r2SCAN+rVV10 gives the reaction Br(g) → Br(surface) on bare Rh(100) following bromine adsorption, 7.0 × 10¹⁴ cm⁻² Br added (1.15 nm² surface cell) (remark: this method missed its lab check; its electronic state is in doubt; r2SCAN+rVV10's magnetism here may be an artefact) a ΔE_r averaged over coverage from 0 to this value of -3.58 eV.
r2SCAN+rVV10 gives the reaction HBr(g) → HBr(surface, split or whole) on HBr-adsorbed α-quartz SiO₂(0001) (7.0 molecules/nm², initially bare with Si–O–Si termination) (1.44 nm² surface cell) (remark: not checked against measurements; a rebuilt layer, which a real surface needn't reach) a ΔE_r averaged over coverage from 0 to this value of -0.58 eV and a mean ΔE_rxn from 4.9 nm⁻² up to this coverage of -0.21 eV.
rev-vdW-DF2//r2SCAN+rVV10 predicts that the reaction O(surface) + 1/2 S2(g) → S(surface) + 1/2 O2(g) on initially bare tetragonal SrTiO3(001), SrO-ended, after replacing 5.0 O per nm² by S (1.21 nm² surface cell) (remark: not checked against measurements) has a ΔE_r averaged over coverage from 0 to this value of 1.00 eV.
RPBE//r2SCAN+rVV10 gives the reaction H(surface) + HCl(g) → Cl(surface) + H2(g) on Ge(100) 2×1 with both atoms of every dimer bearing one H, and Cl in place of 0.8 H per nm² (1.28 nm² surface cell) (remark: r2SCAN+rVV10 missed its lab check on metals) a ΔE_r averaged over coverage from 0 to this value of -0.52 eV.